{"formula": "monoclinic Br2I2Sn", "sg": "C2/c, No. 15", "case": "at 1.5 GPa", "xc": "DFT-LDA", "remark": "doubtful", "directional harmonic mean hole mass ⟨1/mh*⟩⁻¹ [mₑ]": 1.485}
{"formula": "tetragonal FK3O4Se", "sg": "I4/mcm, No. 140", "case": "under +2.25% shear between [100] and [001]", "xc": "PET-OMat-S (machine-learned potential)", "strain-induced change in total energy [meV/atom]": 0.542, "τ_shear [GPa]": 0.426}
{"formula": "orthorhombic MgN2Si", "case": "at 2 GPa", "xc": "HSE06 hybrid DFT", "distance from Mg to its farthest first-shell neighbor [Å]": 2.110, "relative change in volume ΔV/V0 [%]": -1.026}
{"formula": "hexagonal BPt4U", "sg": "P6/mmm, No. 191", "xc": "DFT (PBEsol)", "magnetic moment per atom [μB per atom]": 0.35}
{"formula": "CsCdCoH6", "sg": "P312", "case": "at 9 GPa", "xc": "rSCAN", "calculated Eg (direct) [eV]": 2.328}
{"formula": "cubic NiSe2", "sg": "Pa-3, No. 205", "xc": "BLYP", "DOS within ~0.4 eV of EF [states/eV per atom]": 0.618}
{"formula": "Al2SSe2", "sg": "I41md", "case": "at 2 GPa", "xc": "GLLB-SC", "calculated Eg (direct) [eV]": 4.247}
{"formula": "β-PbO", "sg": "Pbcm", "case": "-1.6% uniaxial strain along [001]", "xc": "rev-vdW-DF2", "directional harmonic mean hole mass ⟨1/mh*⟩⁻¹ [mₑ]": 2.381, "strain-induced change in total energy [meV/atom]": 1.245, "uniaxial stress σ (positive in tension) [GPa]": -1.258}
{"formula": "Ru2B3", "sg": "P63/mmc", "xc": "DFT-LDA", "DOS within ~0.2 eV of EF [states/eV per atom]": 0.206}
{"formula": "orthorhombic Cu3Pt", "sg": "Pmm2, No. 25", "case": "uniaxial ε_[010] = -3%, ε⊥ = 0", "xc": "PET-OMat-S (machine-learned potential)", "strain-induced change in total energy [meV/atom]": 10.73, "uniaxial stress σ (positive in tension) [GPa]": -9.240}
{"formula": "BaAu2Si", "sg": "P63/mmc", "xc": "PET-OMAD-S (machine-learned potential)", "mean atomic volume [Å³ per atom]": 24.1}
{"formula": "orthorhombic Fe3Ni6PdPt2", "sg": "Pmm2, No. 25", "case": "at 5 GPa", "xc": "SevenNet-0 (machine-learned potential)", "mean atomic volume [Å³ per atom]": 11.9}